DFT results

crystal, space group, system, functional, remark, result
CaAl2CGe, P3m1, "point defect V_Ge^×, calculated in a cell of 30 atoms", PBE, -, DOS near E_F (about ±0.4 eV) 0.265 states/eV per atom
IrCu6Al, P4/mmm, -, LAK, -, DOS near E_F (about ±0.4 eV) 0.341 states/eV per atom
WAu, Pm-3m, -, WC, -, DOS near E_F (about ±0.4 eV) 1.186 states/eV per atom
Si2CGe, Pmn21, "In substituting for Si (3-fold site), 6.25% In", LDA, -, DOS near E_F (about ±0.4 eV) 0.086 states/eV per atom
CGeSi6, P3m1, -, LAK, -, DOS near E_F (about ±0.4 eV) 0.065 states/eV per atom
cubic CuTi2S4, -, -, LDA, doubtful, DOS near E_F (about ±0.4 eV) 0.460 states/eV per atom
δ-WN, P-6m2, "point defect V_W^×, calculated in a cell of 36 atoms", PBEsol, -, DOS near E_F (about ±0.4 eV) 0.424 states/eV per atom
ordered W0.25Mo0.75N, P-6m2, "point defect V_Mo^× (site 1 of 2), calculated in a cell of 32 atoms", rev-vdW-DF2, -, DOS near E_F (about ±0.4 eV) 0.396 states/eV per atom
Pt2Ni2Ga3Al3, Pm, -, PBE, -, DOS near E_F (about ±0.4 eV) 0.242 states/eV per atom
LiAlSi, P4/nmm, "point defect Cd_Al, dopant: Cd, 25%", r2SCAN, -, DOS near E_F (about ±0.4 eV) 0.200 states/eV per atom
RhAl3, Pm-3m, "point defect V_Rh^×, calculated in a cell of 32 atoms", PBE, -, DOS near E_F (about ±0.4 eV) 0.330 states/eV per atom
HfZr2N3, P-3m1, "point defect V_N^× (site 2 of 4), calculated in a cell of 36 atoms", r2SCAN+rVV10, -, DOS near E_F (about ±0.4 eV) 0.280 states/eV per atom
Rh2Sn, Pnma, "point defect In_Sn, dopant: In, 12.5%", PBEsol, -, DOS near E_F (about ±0.4 eV) 0.732 states/eV per atom
Si7C, P-4m2, -, GFN1-xTB (tight binding), -, DOS near E_F (about ±0.4 eV) 0.078 states/eV per atom
Hf3Zr3CN5, P2/m, "neutral Zr vacancy (next to 6 N), 24-atom cell", PBEsol, -, DOS near E_F (about ±0.4 eV) 0.213 states/eV per atom
Sr2HfRuO6, I4/m, "N substituting for O (4-fold site), 16.7% N", LDA, -, DOS near E_F (about ±0.4 eV) 0.500 states/eV per atom; spin polarisation of the electronic states near the Fermi level 0.85 %; total spin moment per cell 0.153 μB; largest local spin magnetic moment μ_spin 0.058 μB